Simulation summary

bare GaN(10-10), surface Ga atom (bonded to 3 N, and to O of the adsorbate; 0.1 Å above the adsorbate-free surface's top heavy atom) beside reacted MeOH (split into CH3O (on Ga) and H (on N)), coverage 1.01 per nm² by r2SCAN+rVV10 (remark: other products may be lower) => minimum bond distance r_min(Ga–N) 1.94 Å, maximum bond distance r_max(Ga–N) 1.96 Å, Ga(surface)-O(adsorbate) bond distance 1.80 Å